Computed values

chalcopyrite magnesium silicon arsenide
functional: at 0 K, r²SCAN
largest clamped electro-optic coefficient: 3.14 pm/V
constant-strain EO figure of merit n³r in the most favorable direction: 80.4 pm/V
largest clamped electro-optic figure of merit n³r/ε with ε along the field: 7.43 pm/V

Pa2Te in P4/nmm
functional: r²SCAN+D4
net magnetic moment μ: 0.0 μ_B/atom

wolframite-type scandium niobate(010) surface in P2/c, no. 13
functional: r2SCAN meta-GGA
ionization energy: 7.3 eV

ordered BeSe0.25S0.75(110) surface in P-43m, no. 215
functional: r²SCAN+rVV10
E_surf: 0.8 J/m^2

TiTaO4 in Cmm2, double counting: following, bands: r2scan, kelvin: 600, wavelength: 5000
functional: r²SCAN+DMFT at 600 K with no U on the anions
paramagnetic gap from the DMFT optics calculation: 0.0 eV
R(5000 nm) from DMFT: 72 %
solar absorptance α_s of a planar surface (DMFT): 82 %
visible light transmittance of a 10 nm metal film (DMFT): 86 %

orthorhombic silicon diarsenide, ISPIN = 1
functional: r²SCAN+rVV10
incompressibility: 25 GPa

Zn2BiSb3 in P21/c
functional: r2SCAN meta-GGA
phononic thermal conductivity κ_ph parallel to the crystallographic a axis at 300 K from the BTE at the r2SCAN level: 4.30 W/m-K
BTE-calculated b-direction phonon thermal conductivity κ_ph at 300 K in r2SCAN: 4.22 W/m-K
lattice thermal conductivity κ_L in the c direction at 300 K from the phonon BTE with the r2SCAN functional: 6.32 W/m-K
phonon mean free path at 50% cumulative lattice thermal conductivity at 300 K (BTE, r2SCAN): 164.1 nm
isotropic average of the lattice thermal conductivity tensor at 300 K without isotopic disorder (phonon Boltzmann equation, r2SCAN meta-GGA): 4.95 W/m-K
four-phonon contribution to the total scattering rate of heat-carrying phonons at 300 K (BTE, r2SCAN): 11.6 %

Ti4Nb3Ni in P4/mmm, no. 123
functional: r2SCAN meta-GGA
calculated density: 6.71 g/cc
E_compound − E_competing phases: 74 meV atom⁻¹
DOS at E_F: 1.24 per eV per atom

MgHfN2 in R-3m, no. 166, start: r²SCAN
functional: G0W0 from r²SCAN
minimum direct gap from r²SCAN-based G₀W₀: 3.57 eV
energy of the minimum direct gap above E_g in r²SCAN-based G₀W₀: 1.23 eV

Li2SrSiTe4 in I-42m
functional: r²SCAN+rVV10, harmonic
min ω_opt(Γ) (r2SCAN, < 0 if imaginary): 53 cm-1
frequency of the top phonon branch at Γ at the r2SCAN level, ignoring LO-TO splitting: 358 cm-1
minimum r2SCAN phonon frequency at cell-doubling zone-boundary points (negative if imaginary): 41 cm-1
frequency of the leading phonon instability in r²SCAN (negative, 0 if no mode is unstable): 0 cm-1
highest frequency in the r²SCAN phonon dispersion: 393 cm-1
phonon DOS centroid (r2SCAN): 165 cm-1

LuAgZn2Te4 in R3m, no. 160
functional: r²SCAN+rVV10
net magnetic moment μ: 0.0 μ_B/atom

AlSb7O19 in C2, no. 5, temperature: 300
functional: r2SCAN meta-GGA
four-phonon contribution to the total scattering rate of heat-carrying phonons at 300 K (BTE, r2SCAN): 2.7 %
phonon mean free path at 50% cumulative lattice thermal conductivity at 300 K (BTE, r2SCAN): 44.6 nm

macedonite (PTO)
functional: r²SCAN+rVV10
rigidity modulus: 53 GPa
elastic modulus (E): 133 GPa
experimental value: Young's modulus = 81 GPa (298 K)

Mg4MnO5 in I4/mmm, no. 139, temperature: 300, grain: 20
functional: Boltzmann equation in PET-OMat, on a structure that the potential relaxed and DFT didn't
directionally averaged lattice contribution to the thermal conductivity at 300 K (MLFF + BTE): 15.63 W/m-K
lattice thermal conductivity along the most conductive direction at 300 K from the Boltzmann transport equation with a machine-learned potential: 17.49 W/m-K
MLIP-BTE phonon thermal conductivity at 300 K, minimised over all directions: 11.92 W/m-K
lattice thermal conductivity anisotropy ratio κ_max/κ_min at 300 K (BTE, machine-learned potential): 1.47
mean phonon thermal conductivity κ_ph at 300 K for isotopically pure material (Boltzmann transport, machine-learned force field): 16.02 W/m-K
mode-averaged relative phonon linewidth ⟨Γ/ω⟩ (MLFF + BTE, 300 K): 1.91 %

Al2Nb2O7 in C2/m
functional: HSE06 hybrid DFT
theoretical band-gap energy: 0.6 eV

ZnGaGeN3(110) surface in Pna21, no. 33
functional: r2SCAN meta-GGA
ionization energy: 5.4 eV